Simulation summary

| Compound | Theory | Energy from the start [eV] |
|---|---|---|
| Si: silicon with 1 Pt and 3 H added, in charge state +1, structure b82d60 | DFT (r2SCAN) | -0.42 |